Crystal & Symmetry & Case & Method & Remark & Result \\
\hline
V(CN$_2$)F & Cmcm & - & r2SCAN & - & mean field temperature 411 K; Curie Weiss temperature -217 K \\
cubic TbHg(111) on top of 6H SiC(0001)B & - & - & r2SCAN+rVV10 with HSE06 band edges & this method failed a lab check: a barrier's change between two metals on one substrate; 4f levels left out & electron barrier 1.71 eV; hole barrier 1.20 eV \\
RuIrPd$_2$ & R3m & - & r2SCAN & - & quadrupole coupling size (Ir) 131 MHz; highest NQR line (Ir) 65.6 MHz \\
Yb$_2$MgOsO$_6$ & R$\bar{3}$ & - & r2SCAN & - & field gradient Vzz (Os) -6.77 ×10²¹ V/m²; field gradient's asymmetry (Os) 0.03 \\
Cu$_2$CdSiTe$_2$S$_2$ & Fmm2 & - & HSE06 + SOC & - & undoped Seebeck coefficient (a, 600 K) -15 μV/K \\
BiTeBr on Sb2Te3 & - & - & r2SCAN+rVV10 & unreliable, as it has next to no gap & interface dipole 0.096 eV \\
Sc$_4$Rh$_2$Ir & R$\bar{3}$m & - & r2SCAN & - & field gradient Vzz (Ir) -1.47 ×10²¹ V/m²; field gradient's asymmetry (Ir) 0.00; quadrupole coupling size (Ir) 29.0 MHz; highest NQR line (Ir) 14.5 MHz \\
MgCoFeO$_4$ & P4$_1$22 & - & r2SCAN+U & - & nearest neighbours (Fe–O) 1.89 Å; nearest neighbours (Co–O) 1.92 Å; nearest neighbours (Mg–O) 2.04 Å \\
CaH$_2$P$_4$O$_{12}$ & P2$_1$/c & evaluated at temperature T = 300 K & r2SCAN & - & four phonon percent of heat carrying phonons scattering 8; tunnelling percent of conductivity 16 \\
CuTaNbS4 & P3m1 & - & r2SCAN+rVV10 & - & elastic constant (C44) 13.8 GPa; elastic constant (C14) 0.4 GPa \\
Sc6RhSb2 & P-62m & - & r2SCAN & - & spin wave stiffness 418 meV Å²; exchange stiffness 2.8 pJ/m \\
ScVCu$_4$Al$_2$ & P4/mmm & - & r2SCAN + SOC & - & magnetic anisotropy constant 0.079 MJ/m³; magnetic anisotropy energy 0.055 meV per magnetic atom \\
Zn2SeS & R3m & interstitial Se & r2SCAN with HSE06 band edges & - & transition level above valence band (+1/0) 0.28 eV; transition level below conduction band (+1/0) 2.34 eV \\
MnGe$_3$Br$_8$ & R$\bar{3}$m & - & r2SCAN + SOC & - & orbital moments (spins along [0.47 1 −0.80], Mn) 0.014 μB; orbital moments (spins along [1 0.01 0], Mn) 0.014 μB \\
NiIr$_2$Zn & C2/m & - & r2SCAN & - & field gradient Vzz (Ir) 6.01 ×10²¹ V/m²; field gradient's asymmetry (Ir) 0.02 \\
LaNi$_2$Au & Pmma & - & r2SCAN & - & field gradient Vzz (Au) -24.7 ×10²¹ V/m²; field gradient's asymmetry (Au) 0.22 \\
Li$_4$(OH)$_3$Br & P2$_1$/m & holes & HSE06 + SOC & The holes are so heavy that they may hop rather than move in bands, which the calculation assumes & Seebeck coefficient at 300 K (doping 1e+18 per cm³) 696 μV/K; Seebeck coefficient at 300 K (doping 1e+19 per cm³) 498 μV/K; Seebeck coefficient at 300 K (doping 1e+20 per cm³) 305 μV/K; Seebeck coefficient at 300 K (doping 1e+21 per cm³) 138 μV/K \\
Cu$_2$PtSn & Pmmn & - & r2SCAN & - & field gradient Vzz (Pt) -7.22 ×10²¹ V/m²; field gradient's asymmetry (Pt) 0.57 \\
Cs2HfF6 & P-3m1 & Nb on Hf's site & r2SCAN with HSE06 band edges & - & zero phonon line (hole capture at charge 0) 5.81 eV \\
Fe$_4$Rh$_4$Pt$_5$ & I4/m & - & r2SCAN + SOC & - & orbital moments (spins along c, Fe) 0.073 μB; orbital moments (spins along c, Rh) 0.045 μB; orbital moments (spins along a, Fe) 0.068 μB; orbital moments (spins along a, Rh) 0.042 μB \\
ordered VMn$_2$Ge$_{0.5}$Si$_{0.5}$ & P4/mmm & - & r2SCAN & - & universal anisotropy index 7.0 \\
PrZn$_3$P$_3$ & P6$_3$/mmc & - & HSE06 & - & undoped Seebeck coefficient with scattering by density of states (300 K) 268 μV/K; undoped Seebeck coefficient with scattering by density of states (600 K) 164 μV/K; undoped Seebeck coefficient with scattering by density of states (900 K) 96 μV/K \\
ScFeIr & Imma & - & r2SCAN + SOC & - & orbital moments (spins along a, Sc) -0.017 μB; orbital moments (spins along a, Ir) 0.033 μB; orbital moments (spins along c, Sc) -0.041 μB; orbital moments (spins along c, Ir) 0.043 μB \\
antiperovskite Ca3BiN & Pm-3m & Bi vacancy & DD-RSH-CAM & further charges may be stable & transition level above valence band (+2/+1) 0.12 eV; transition level below conduction band (+2/+1) 0.96 eV; transition level above valence band (+1/0) 1.08 eV; transition level below conduction band (+1/0) 0.00 eV \\